First-principles data

Task: estimate the r2SCAN result for rhombohedral LaScAl2O6 (space group R32, #155).
Answer: E_form -3.55 eV/atom

Task: estimate the LDA result for trigonal In2AlSb2As (space group P3m1, #156).
Answer: E_form -0.14 eV/atom

Task: estimate the PBEsol result for tetragonal Co4Au (space group I4/m, #87) (ferromagnetically ordered).
Answer: E_form 0.13 eV/atom

Q: What does HSE06 give for NaBaCdSb (space group P4/nmm)?
A: The E_form is -0.45 eV/atom.

Task: estimate the r²SCAN+rVV10 result for hexagonal Sr2NiAu (space group P63/mmc, #194).
Answer: E_form -0.31 eV/atom

Task: estimate the r2SCAN result for FeCoPBr (space group Pmm2) (remark: doubtful: it includes the strain energy of another functional's geometry).
Answer: E_form 0.10 eV/atom

Task: estimate the PET-OMAD-S (machine-learned potential) result for tetragonal Ca4Cu8PbGeAs6 (space group I-42m, #121).
Answer: E_form -0.47 eV/atom

Task: estimate the SCAN result for chalcopyrite CuGaS2.
Answer: E_form -0.70 eV/atom

Q: What does PET-MAD-S 1.6 (machine-learned potential) give for trigonal V2PdAsS4 (space group P312, #149)?
A: The E_form is -0.78 eV/atom.

Task: estimate the HSE06 result for tetragonal Fe4Ga3Ge (space group P4/mmm, #123) (remark: doubtful: it relaxed to a cell whose proportions differ from the given one's by over 8%).
Answer: E_form 0.25 eV/atom

Q: What does r2SCAN give for rhombohedral AuSn4Sb (space group R-3m, #166)?
A: The E_form is 0.07 eV/atom.

Q: What does LDA give for orthorhombic Rb2GeSb2 (space group Ibam, #72)?
A: The E_form is -0.31 eV/atom.

Q: What does PET-OMat-S (machine-learned potential) give for orthorhombic Zr5Tl (space group Amm2, #38)?
A: The E_form is -0.02 eV/atom.

Q: What does r²SCAN+SOC give for hexagonal Nb6ZnBi2 (space group P-62m, #189)?
A: The E_form is 0.14 eV/atom.

Task: estimate the LDA result for hexagonal SnZnS2 (space group P63mc, #186) (remark: doubtful: it includes the strain energy of another functional's geometry).
Answer: E_form -0.53 eV/atom

Q: What does vdW-DF-cx give for rhombohedral Sc4PtNi2Ga (space group R-3m, #166) (remark: doubtful: it includes the strain energy of another functional's geometry)?
A: The E_form is -0.72 eV/atom.

Q: What does r2SCAN give for rhombohedral Y2Ti2Rh3 (space group R-3m, #166)?
A: The E_form is -0.76 eV/atom.

Q: What does PET-MAD-S 1.6 (machine-learned potential) give for AuCu4 (space group I4/mmm)?
A: The E_form is 0.01 eV/atom.

Task: estimate the MACE-MPA-0 (machine-learned potential) result for cubic NbCoPtAl (space group F-43m, #216).
Answer: E_form -0.46 eV/atom

Q: What does LDA give for monoclinic Nb2Sn3Se10 (space group C2/m, #12) (remark: doubtful: it includes the strain energy of another functional's geometry)?
A: The E_form is -0.51 eV/atom.

Task: estimate the PBEsol result for tetragonal BaRhCoSn2 (space group P4/nmm, #129).
Answer: E_form -0.39 eV/atom

Q: What does HSE06 give for tetragonal Sc2Rh4SnGe (space group P4/nmm, #129)?
A: The E_form is -1.13 eV/atom.

Task: estimate the r2SCAN result for LaCdAg3Si2 (space group Amm2) (remark: doubtful: it includes the strain energy of another functional's geometry).
Answer: E_form -0.32 eV/atom

Task: estimate the r2SCAN result for rhombohedral ordered InP0.8As0.2 (space group R-3m, #166).
Answer: E_form -0.11 eV/atom

Task: estimate the PBEsol result for tetragonal HfNbC2 (space group P4/mmm, #123).
Answer: E_form -0.83 eV/atom

Q: What does LDA give for triclinic C6H11NSe5 (space group P1, #1) (remark: doubtful: it includes the strain energy of another functional's geometry)?
A: The E_form is 0.01 eV/atom.

Q: What does LDA give for orthorhombic Pb2SnS3 (space group Pmmn, #59) (remark: doubtful: it includes the strain energy of another functional's geometry)?
A: The E_form is -0.55 eV/atom.

Q: What does MS-PBEl give for Na2RbAsF6 (space group Fm-3m)?
A: The E_form is -2.17 eV/atom.

Task: estimate the r²SCAN+rVV10 result for tetragonal Ag12In3Sn (space group P4/mmm, #123).
Answer: E_form -0.04 eV/atom

Q: What does PET-OMat-S (machine-learned potential) give for orthorhombic Cu2CdSiS4 (space group Aem2, #39)?
A: The E_form is -0.40 eV/atom.

Task: estimate the SOGGA result for rhombohedral GaB4N2P3 (space group R3m, #160) (remark: doubtful: it includes the strain energy of another functional's geometry).
Answer: E_form -0.24 eV/atom

Q: What does r2SCAN give for rhombohedral CrTi2NbN4 (space group R3m, #160)?
A: The E_form is -1.47 eV/atom.